DFT results

Formula; Space group; Functional; Remark; E_mix (ref. LiCl and LiBr, both Fm-3m) [meV per atom]
tetragonal Li2BrCl; No. 123; PBEsol; doubtful: it includes the strain energy of another functional's geometry; 15.19